Crystal & Space group & Theory & Density of states within about 0.4 eV of the Fermi level [states/eV per atom] \\
\hline
tetragonal Ga₂Pt₉Ta & P4/mmm, tetragonal & r2SCAN+SOC & 0.403 \\